Calculated properties

β-ZrSi (space group Cmcm, no. 63); DFT-PBEsol; ρ(300 K): 12.4 μΩ·cm; vs measured: ZrSi (orthorhombic): resistivity 49.4 μΩ cm